Calculations on the (N_{O}–Y_{Zr}) defect complex in monoclinic ZrO2 (No. 14) (charge +3, spin 1/2, on the O site with 3 Zr at a mean 2.09 Å, about C1 symmetry, nucleus: Zr with 7 O at 2.02 to 2.35 Å, 3.15 Å from the atom with the most spin) with hybrid DFT (HSE06) (remark: the isotropic part is numerically unsure by about 3 MHz; the isotropic part lacks core polarization) yield an isotropic ⁹¹Zr hyperfine coupling a of -14.2 MHz.